{"compound": "trigonal Ti-W compound TiW2", "space_group": "P-3m1, no. 164", "system": "(11-20) facet, 11.1 Å thin film", "method": "DFT-PBE", "density of states within about 0.2 eV of the Fermi energy [states/eV per atom]": 1.038}
{"compound": "D022 TiAl3", "system": "(100) facet, 11.5 Å thin film", "method": "DFT-PBE", "density of states within about 0.2 eV of the Fermi energy [states/eV per atom]": 0.641}
{"compound": "VO2(R)", "method": "DFT-PBE", "density of states within about 0.2 eV of the Fermi energy [states/eV per atom]": 0.489, "spin polarization near EF [%]": 91.61, "largest single-site spin moment (m_max) [μ_B]": 0.818}
{"compound": "orthorhombic TiMoP2 (titanium molybdenum phosphide)", "space_group": "Imm2, no. 44", "system": "(010) facet, 9.8 Å thin film", "method": "DFT (LDA)", "remark": "doubtful: the average over energy may be far from the value at the Fermi level itself, and can even change the other way", "density of states within about 0.2 eV of the Fermi energy [states/eV per atom]": 0.527}
{"compound": "orthorhombic Ni-Ag-Zn compound Ni3AgZn4", "space_group": "Cmmm, no. 65", "system": "(010) facet, 6.0 Å thin film", "method": "DFT-PBEsol", "density of states within about 0.2 eV of the Fermi energy [states/eV per atom]": 0.532}
{"compound": "orthorhombic Ni2AlAs (nickel aluminum arsenide)", "space_group": "Pmn21, no. 31", "method": "DFT-PBE", "density of states within about 0.2 eV of the Fermi energy [states/eV per atom]": 0.316}
{"compound": "hexagonal Al-Cu compound AlCu", "space_group": "P-6m2, no. 187", "system": "(11-20) facet, 8.3 Å thin film", "method": "DFT-PBE", "density of states within about 0.2 eV of the Fermi energy [states/eV per atom]": 0.362}
{"compound": "Cu", "space_group": "Fm-3m", "system": "(001) surface, 14.3 Å film", "method": "r2SCAN+rVV10", "density of states within about 0.2 eV of the Fermi energy [states/eV per atom]": 0.304}
{"compound": "ScS", "system": "(110) film, about 11 Å thick", "method": "DFT-PBE", "density of states within about 0.2 eV of the Fermi energy [states/eV per atom]": 0.475}
{"compound": "hexagonal Rh-Co compound RhCo", "space_group": "P-6m2, no. 187", "system": "(11-20) facet, 9.3 Å thin film", "method": "DFT-PBEsol", "density of states within about 0.2 eV of the Fermi energy [states/eV per atom]": 1.320, "spin polarization near EF [%]": -39.29, "largest single-site spin moment (m_max) [μ_B]": 2.092}
{"compound": "trigonal TaWN2 (tantalum tungsten nitride)", "space_group": "P3m1, no. 156", "system": "(11-20) facet, 4.5 Å thin film", "method": "DFT-PBEsol", "remark": "doubtful: the cells may differ in a second way, such as a distortion that only some of them made, so their differences needn't come from the stated change", "density of states within about 0.2 eV of the Fermi energy [states/eV per atom]": 0.354}
{"compound": "Au-In compound AuIn2", "system": "film with its surfaces parallel to the (111) planes, thickness ≈ 11 Å, Sn substituted for the outermost In", "method": "DFT (LDA)", "remark": "doubtful", "density of states within about 0.2 eV of the Fermi energy [states/eV per atom]": 0.393}
{"compound": "rhombohedral Pd-Ni compound PdNi", "space_group": "R-3m, no. 166", "system": "(10-10) facet, 6.1 Å thin film", "method": "DFT-PBEsol", "density of states within about 0.2 eV of the Fermi energy [states/eV per atom]": 1.606, "spin polarization near EF [%]": -76.24, "largest single-site spin moment (m_max) [μ_B]": 0.928}
{"compound": "orthorhombic SnMoS4 (tin molybdenum sulfide)", "space_group": "Pmmn, no. 59", "system": "nanosheet, 2-layer-thick film", "method": "DFT-PBE", "density of states within about 0.2 eV of the Fermi energy [states/eV per atom]": 0.368}
{"compound": "tetragonal Zr2N (zirconium nitride)", "space_group": "P42/mnm, no. 136", "system": "(001) facet, 6.5 Å thin film", "method": "DFT-r2SCAN", "density of states within about 0.2 eV of the Fermi energy [states/eV per atom]": 0.801}
{"compound": "monoclinic Ti-W-Ga compound TiWGa6", "space_group": "C2/m, no. 12", "system": "(010) facet, 5.7 Å thin film", "method": "DFT-PBE", "density of states within about 0.2 eV of the Fermi energy [states/eV per atom]": 0.584}